DFT results

Task: estimate the r²SCAN+rVV10 result for CuSrGe3 [I4mm, no. 107].
Answer: E_f -0.37 eV/atom

Task: estimate the BEEF-vdW result for AlGa2Rh3 [P4/mmm, no. 123].
Answer: E_f -0.81 eV/atom